Calculated properties

Task: estimate the ωB97X-D3(BJ) result for gaseous disilazane⁺ (doublet, cation of: disilazane).
Answer: Hirshfeld partial charge of each SiH3 moiety 0.45 e, net Hirshfeld charge on the NH fragment 0.10 e, Hirshfeld spin per SiH3 unit 0.12 and Hirshfeld Nα − Nβ for the NH group 0.76